Computed values

AgRu2Mo (P4/mmm) / DFT (PBEsol) / elastic constant C13 176.6 GPa / elastic constant C33 287.2 GPa / elastic constant C44 111.3 GPa / unscreened plasma energy averaged over polarisation directions 6.639 eV / in-plane Drude plasma frequency 7.377 eV / Drude plasma energy ħω_p along the c axis 4.840 eV
TiNbTa4C3 (P3m1) / DFT (r2SCAN) / crystal density 12.11 g cm⁻³ / average nearest-neighbor distance ⟨dNN⟩ 2.179 Å / a-axis length 3.102 Å / c-axis lattice parameter 14.83 Å / average distance from the Ti site to its 3 nearest neighbors 2.156 Å
BaCa2Te3 (P-3m1) / hybrid DFT (HSE06) / theoretical lowest direct band-gap energy E_dir 3.044 eV
AlTi3Co4 (Im-3m) / PET-OMat-S (machine-learned potential) / G_VRH 83.28 GPa / modulus of elasticity (Hill average) 213.3 GPa / elastic constant C11 279.2 GPa / elastic constant C12 103.6 GPa / elastic constant C44 80.40 GPa / Poisson's ratio from the Hill-averaged bulk and shear moduli 0.281
Sn2Zn2S3Se (Cm) / N12 / directional harmonic mean hole mass ⟨1/mh*⟩⁻¹ 0.912 m_e
AlIrHfBa (F-43m) / DFT (PBEsol) (remark: without LO-TO splitting) / highest optical phonon frequency at Γ 237 1/cm
PtPdCoNi3 (R3m) / PBEsol+DMFT / largest persistent d-electron local moment in the paramagnet 1.491 μB / largest instantaneous d-electron local moment 1.830 μB / QP mass enhancement 3.070
Zn2Cd4Se2Te3S (P1) / DFT (PBEsol) / volume 28.2 Å3/atom
Ga4AlBN6 (R3), at 6 GPa / DFT (r2SCAN) / min. optical phonon freq. at Γ (imag. as negative) 166.7 1/cm
In4P2AsSb (P3m1), at 1 GPa / DFT (PBEsol) / min. optical phonon freq. at Γ (imag. as negative) 27.80 1/cm
Cu2CaSiAs (I4mm), on the lattice of CaPd2SiAs / DFT (PBEsol) / phonon-limited basal-plane resistivity at room temperature 18.52 μΩ-cm / c-axis resistivity due to electron-phonon scattering at room temperature 18.65 μΩ-cm / electron-phonon coupling constant λ 0.313 / mean free path of electrons at room temperature 10.62 nm
YIrNiP2 (I-4m2) / hybrid DFT (HSE06) / volume 14.8 Å3/atom